We ran RPBE//r2SCAN+rVV10 on the reaction SiMe3Cl → SiMe3* + Cl* (dissociative adsorption) on bare Si(100), with buckled dimers (p(2×2)) (1.18 nm² cell) (remark: not checked against measurements) and found that its adsorption energy before reaction, E(adsorbed) − E(separated) is 0.03 eV, its product energy referenced to the separated reactants is -1.24 eV and its ΔE_rxn from the separated reactants to the product, at the most favourable site found is -1.34 eV.